Calculated properties

ordered Al2.5Ga1.5BAs5 in R3m; HSEsol (remark: doubtful: it includes the strain energy of another functional's geometry); ΔE_mix vs. R3m Ga4BAs5 and R3m Al4BAs5 0.540 meV atom⁻¹
Ga3AlBAs5 in R3m; GFN1-xTB (tight binding) (remark: doubtful: the cell and its end members may not have kept one structure); ΔE_mix vs. R3m Ga4BAs5 and R3m Al4BAs5 -14.20 meV atom⁻¹